r2SCAN meta-GGA predicts that tetragonal Ca3In2 (P42/mnm) has a net magnetic moment μ of 0.09 μB per atom.
r2SCAN+rVV10 gives monoclinic C8H12N2O2 (P21/c) a bulk/shear modulus ratio of 2.24, a longitudinal wave speed cL of 3.97 km s⁻¹, a vt of 2.10 km s⁻¹, a mean acoustic wave velocity of 2.35 km s⁻¹, a TD of 349 K and a minimal lattice thermal conductivity (k_min) of 1.1 W/mK.
r2SCAN meta-GGA predicts that orthorhombic CsOsTaO6 (Imma) has a Ta NQCC (absolute value) of 1033 MHz and a highest ν_NQR(Ta) of 208 MHz.
r2SCAN+rVV10 predicts that monoclinic K2TbYSe4 (P2/m) has an enthalpy of formation of -2.06 eV per atom.
r2SCAN meta-GGA predicts that orthorhombic RaSrY4O8 (Pmc21) has a mean atoms-in-molecules (AIM) basin volume for Ra of 24.6 Å3, a mean atoms-in-molecules (AIM) basin volume for Sr of 16.9 Å3, a mean atoms-in-molecules (AIM) basin volume for Y of 12.6 Å3 and a mean atoms-in-molecules (AIM) basin volume for O of 15.5 Å3.
r2SCAN meta-GGA gives Li2Nb2SeS3 (P3m1) a valence-band hole effective mass within the ab plane of 0.58 m0 and an effective hole mass along the crystallographic c axis of 0.69 m0.
r2SCAN+rVV10 shifted to the HSE06 gap predicts that C14H18CdO12S2 (P-1) has a refractive index for 589 nm light polarised at an angle of 19° to the b-axis of 1.57, a refractive index at 589 nm in a direction 24° from the a axis of 1.86 and an index of refraction at 589 nm for light polarized 19° from the c-axis of 1.97.
r2SCAN+U predicts that monoclinic MgCo3FeO8 (C2/m) has a C11 of 319 GPa, a C12 of 110 GPa, a C13 of 49.3 GPa, a C22 of 306 GPa, a C23 of 53.2 GPa and a C33 of 131 GPa.
r2SCAN meta-GGA gives tetragonal CaNi2SiP (P4/nmm) a first-neighbor distance r(Ni–P) of 2.27 Å, a first-neighbor distance r(Ni–Si) of 2.32 Å and a first-neighbor distance r(Ca–P) of 2.95 Å.
r2SCAN meta-GGA predicts that monoclinic Sr2BiCmO6 (P21/c) has an enthalpy of formation of -2.56 eV per atom.
r2SCAN meta-GGA gives hexagonal SmMgPt (P-62m) a Vzz at the Mg nucleus of 0.75 ×10²¹ V/m², a Mg-site field-gradient asymmetry parameter of 0.57, a Mg NQCC (absolute value) of 3.61 MHz and a highest ν_NQR(Mg) of 1.02 MHz.
r2SCAN meta-GGA predicts that hexagonal Y2Ru3Al (P63/mmc) has a spectral width of the hyperbolic regime of 0.00 eV and a mean imaginary part of the interband dielectric function from 800 to 2500 nm of 50.
r2SCAN+rVV10 predicts that triclinic C14H10N2O2 (P-1) has a hole eff. mass (a direction) of 1.6 m0.
r2SCAN shifted to the HSE06 gap gives trigonal Rb2Pb2Si2O7 (P-3m1) a RI (long-wavelength limit) of 1.85, a high-frequency dielectric constant of 3.41, a refractive index at a wavelength of 589 nm of 1.89, a Δn(λ → ∞) of 0.057, a Δn(589 nm) of 0.073 and a reciprocal dispersive power of 25.
r2SCAN + SOC predicts that C28H46Li2N4 (P-1) has an Eg (r2SCAN+SOC) of 0.65 eV.
r2SCAN meta-GGA predicts that Bi2MgTiO6 (P1) has a Ti NQCC (absolute value) of 18.7 MHz and a highest ν_NQR(Ti) of 3.97 MHz.
r2SCAN meta-GGA predicts that tetragonal Sr2Pd3CuAs4 (P-4m2) has a plasma frequency of 4.07 eV, an rms electron group velocity at EF of 5.81 ×10⁵ m/s, a resistivity–mean free path product (ρλ) of 18.2 ×10⁻¹⁶ Ω m², a smallest principal plasma frequency of 3.12 eV, a maximum Drude plasma frequency of 4.47 eV and a ρλ product along the best axis of 15.2 ×10⁻¹⁶ Ω m².
r2SCAN meta-GGA gives orthorhombic Hf2Zn3Ga (Fmmm) a wavelength of the reflectance dip of 410 nm and a reflectivity at the dip wavelength of 40 %.
r2SCAN+U gives trigonal LiCdMoF6 (P-31c) a bulk modulus K of 72 GPa.
r2SCAN+U predicts that hexagonal TlNpO2(CO3) (P63/mmc) has a first-neighbor distance r(C–O) of 1.28 Å, a first-neighbor distance r(Np–O) of 1.82 Å and a first-neighbor distance r(Tl–O) of 3.08 Å.
r2SCAN+U gives rhombohedral BiCrO3 (R-3c) a mean Bader effective charge QB of Bi of 1.96 e, a mean Bader effective charge QB of Cr of 1.87 e and a mean Bader effective charge QB of O of -1.28 e.
r2SCAN+rVV10 gives hexagonal ZnIn2S4 (P-3m1) an electron density-of-states effective mass of 0.24 m0, a Nc at 300 K of 2.9e+18 per cm³, an energy of the next conduction band above the lowest one of 0.56 eV, a mh of 2.9 m0, a hole density-of-states effective mass of 7.2 m0 and an effective valence band density of states (300 K) of 4.9e+20 per cm³.
r2SCAN meta-GGA predicts that tetragonal ZrPd2Bi (P4/mmm) has a Pd NQCC (absolute value) of 127 MHz, a highest ν_NQR(Pd) of 38.2 MHz, a Vzz at the Bi nucleus of -61.5 ×10²¹ V/m², a Bi-site field-gradient asymmetry parameter of 0.00, a Bi NQCC (absolute value) of 628 MHz and a highest ν_NQR(Bi) of 105 MHz.
r2SCAN meta-GGA predicts that monoclinic AgZnIn3 (P21/m) has a mean Bader effective charge QB of Ag of -0.29 e, a mean Bader effective charge QB of Zn of -0.02 e and a mean Bader effective charge QB of In of 0.10 e.
r2SCAN meta-GGA predicts that hexagonal MgB2 has an ε″ (interband, 0.5 eV) of 15, an ε″ (interband, 0.75 eV) of 2.2, an ε″ (interband, 1 eV) of 1.7, an ε″ (interband, 1.25 eV) of 1.8, an ε″ (interband, 1.5 eV) of 2.1 and an ε″ (interband, 2 eV) of 3.0.
r2SCAN+rVV10 gives cubic K3BiS3 (P213) a calculated direct band gap with SOC of 2.51 eV.
r2SCAN meta-GGA predicts that monoclinic Cu3SbS2 (C2/m) has a n(S 3p) per atom summed over filled states of 4.9 and a centroid of the occupied S 3p PDOS (EF = 0) of -3.94 eV.
r2SCAN meta-GGA gives triclinic V5W2Cr2 (P-1) (remark: metallic, and in good metals electrons carry most of the heat) a bulk/shear modulus ratio of 2.30, a longitudinal wave speed cL of 5.24 km s⁻¹, a vt of 2.75 km s⁻¹, a mean acoustic wave velocity of 3.07 km s⁻¹, a TD of 383 K and a minimal lattice thermal conductivity (k_min) of 1.0 W/mK.
r2SCAN meta-GGA gives NbVGa (Imma) a mean Bader effective charge QB of Nb of 0.52 e, a mean Bader effective charge QB of V of 0.33 e and a mean Bader effective charge QB of Ga of -0.85 e.
r2SCAN meta-GGA gives monoclinic K3NaZn2Sn2 (Pm) a mean Bader effective charge QB of K of 0.73 e, a mean Bader effective charge QB of Na of 0.78 e, a mean Bader effective charge QB of Zn of -0.25 e and a mean Bader effective charge QB of Sn of -1.23 e.
r2SCAN+rVV10 predicts that tetragonal Ba5PbP2 (I4/mcm) has a C11 of 51.3 GPa, a C12 of 25.1 GPa, a C13 of 13.3 GPa, a C33 of 42.8 GPa, a C44 of 15.7 GPa and a C66 of 25.9 GPa.
r2SCAN meta-GGA gives orthorhombic Zr6RuRh5 (Cmmm) a Fermi-level density of states of 0.83 per eV per atom.